Calculated properties

ordered Mg1.5Cd1.5Pt2Au (No. 139) | rev-vdW-DF2 (remark: doubtful: it includes the strain energy of another functional's geometry) | energy of mixing from Mg3Pt2Au and Cd3Pt2Au in the P4/mmm structure: -2.174 meV/atom